KCaRu2O8 (space group P-3m1) by DFT (r2SCAN) → distance between the nearest ruthenium and oxygen atoms 1.72 Å, distance between the nearest calcium and oxygen atoms 2.31 Å, distance between the nearest potassium and oxygen atoms 2.84 Å
WMoTeSe2S (space group P3m1) by r2SCAN+rVV10 → density of states at the Fermi level with spin-orbit coupling 0.08 per eV per atom
C20H20Cl2N2O4 (space group P-1) by r2SCAN+rVV10 → bulk-to-shear modulus ratio 2.89, vl 3.77 km/s, transverse wave speed cT 1.83 km/s, average sound velocity 2.06 km/s, θ_Debye 289 K, κL,min 0.92 W m-1 K-1
CsAuI4O12 (space group P-1) by DFT (r2SCAN) → electron DOS effective mass 5.7 m_e, conduction band effective density of states Nc at 300 K 3.4e+20 cm^-3, energy offset of the second conduction band from the first 0.03 eV, hole effective mass 9.0 m_e, hole DOS effective mass 8.3 m_e, valence-band effective DOS at 300 K 6e+20 cm^-3